First-principles data

- orthorhombic IrB (space group Cmcm), (100) face, 6.0-Å-thick slab: DFT (r2SCAN) surface energy 2.6 J/m2
- rhombohedral Ga₅N₂P₂Sb (space group R3m): DFT (PBEsol) volume 18 Å³/atom